Simulation summary

## BaPdS2 (space group Cmcm), native palladium interstitial (Pd_i)
r²SCAN+rVV10 with HSE06 band edges results
remark: further charges may be stable
transition level above valence band (+2/0): 0.34 eV
transition level below conduction band (+2/0): 0.85 eV